Computed values

* ZrSSe, atomically thin sheet: DFT (LDA) formation enthalpy -1.52 eV per atom
* trigonal In2PSb (space group No. 156), ε_biax = +0.5% in the (0001) plane: DFT (LDA) density of states N(E) averaged over approximately E_F ± 0.2 eV 0.058 states/eV per atom, strain energy 0.493 meV/atom, ⟨σ_∥⟩ (tension positive) 0.554 GPa